Compound	Symmetry	Method	Total energy with respect to the Fm3̄m-ordered phase [meV atom⁻¹]
Ir-Zn-Al compound Ir₂ZnAl	P4/mmm	MACE-MPA-0 (machine-learned potential)	28.20